BaGa2SiS6 [P1] (temperature: 50) was studied in Boltzmann equation in the hybrid HSE06, where its mean lattice thermal conductivity at 50 K by the Boltzmann equation in HSE06 equals 4.99 W/(m K), its lattice thermal conductivity in its worst direction at 50 K by the Boltzmann equation in HSE06 equals 4.50 W/(m K), its ratio of the best direction's lattice thermal conductivity to the worst's at 50 K by the Boltzmann equation in HSE06 equals 1.23, its mean width of the phonons, as a share of their frequency, at 50 K by the Boltzmann equation in HSE06 equals 0.50 % and its share of the lattice thermal conductivity that is tunnelling between modes at 50 K by the Boltzmann equation in HSE06 equals 0.00 %.

Within Boltzmann equation in the hybrid HSE06, tetragonal Li3PaO4 [I4/mmm, No. 139] (temperature: 50) is found to have a mean lattice thermal conductivity at 50 K by the Boltzmann equation in HSE06 of 6.00 W/(m K), a lattice thermal conductivity in its worst direction at 50 K by the Boltzmann equation in HSE06 of 3.11 W/(m K), a ratio of the best direction's lattice thermal conductivity to the worst's at 50 K by the Boltzmann equation in HSE06 of 2.39, a mean width of the phonons, as a share of their frequency, at 50 K by the Boltzmann equation in HSE06 of 4.26 % and a share of the lattice thermal conductivity that is tunnelling between modes at 50 K by the Boltzmann equation in HSE06 of 1.08 %.